ordered InAs0.25P0.75 (space group I-42m) by an optimally tuned hybrid (PBE-based, with a spin-orbit correction) => theoretical direct–fundamental bandgap difference (optimally tuned hybrid functional) 0.00 eV